Computed values

formula; space group; system; method; result
MoWSi₄; P2, #3; +1% biaxial strain in the (001) plane; PBEsol; "maximum first-shell bond length around silicon 2.689 Å; out-of-plane strain ε⊥ for the (001) orientation -0.470 %"
SrMgCuAs2; P3m1; -; RPBE; DOS within ~0.2 eV of EF 0.502 states/eV per atom
NbLi₇O₆; R3, #146; +2% biaxial strain in the (10-10) plane; HSE06@PBE; computed Eg 5.80 eV
ScGe₂TaO₆; Fm-3m, #225; -; PBE; mean atomic volume 13.1 Å³/atom